monoclinic O$_4$SeZr (No. 11) by r2SCAN+D4 → frequency of the lowest-lying optical mode 69 cm⁻¹, highest zone-centre vibrational frequency including the LO shift 928 cm⁻¹, total hyperbolic bandwidth 702 cm⁻¹, lowest IR-active phonon frequency 122 cm⁻¹
orthorhombic F$_5$LiMnNa$_2$ (No. 46) by r2SCAN+U → frequency of the lowest-lying optical mode 68 cm⁻¹
monoclinic Ca$_2$CrO$_6$V (No. 14) by r2SCAN+U → frequency of the lowest-lying optical mode 127 cm⁻¹
monoclinic O$_5$Ti$_3$ (No. 9) by r2SCAN+U → frequency of the lowest-lying optical mode 151 cm⁻¹
rhombohedral ordered Na$_{4.5}$Li$_{1.5}$Fe$_3$P$_4$O$_{16}$ (No. 146) by r2SCAN+U → frequency of the lowest-lying optical mode 58 cm⁻¹
rhombohedral BiFeO$_3$ by r2SCAN+U+rVV10 → frequency of the lowest-lying optical mode 83 cm⁻¹
B1 PbTe by r2SCAN+rVV10 → frequency of the lowest-lying optical mode 32 cm⁻¹, highest zone-centre vibrational frequency including the LO shift 118 cm⁻¹
NpWO6 (I4/m) by r2SCAN+U → frequency of the lowest-lying optical mode -44 cm⁻¹
orthorhombic Ba$_3$IrO$_9$Sc$_2$ (No. 71) by DFT (r2SCAN) → frequency of the lowest-lying optical mode 87 cm⁻¹
monoclinic CuF$_6$Ti (No. 13) by r2SCAN+U+rVV10 → frequency of the lowest-lying optical mode 84 cm⁻¹
monoclinic FeO$_7$P$_2$Sr (No. 14) by r2SCAN+U → frequency of the lowest-lying optical mode 57 cm⁻¹
cubic Gd$_2$O$_{12}$W$_3$ (No. 198) by DFT (r2SCAN) → frequency of the lowest-lying optical mode 31 cm⁻¹
MgBeF4 (Cmcm) by r2SCAN+rVV10 → frequency of the lowest-lying optical mode 148 cm⁻¹, highest zone-centre vibrational frequency including the LO shift 1007 cm⁻¹, total hyperbolic bandwidth 558 cm⁻¹, lowest IR-active phonon frequency 148 cm⁻¹
NaCd13 (Fm-3c) by DFT (r2SCAN) → frequency of the lowest-lying optical mode 30 cm⁻¹, ω$_{max}$(Γ) without LO-TO splitting 156 cm⁻¹, in-phase vibration frequency of Na and its periodic replicas 32 cm⁻¹
monoclinic FeNbO$_4$ (No. 14) by r2SCAN+U → frequency of the lowest-lying optical mode -67 cm⁻¹
tetragonal O$_5$V$_2$ (No. 139) by r2SCAN+rVV10 → frequency of the lowest-lying optical mode -535 cm⁻¹, highest zone-centre vibrational frequency including the LO shift 1042 cm⁻¹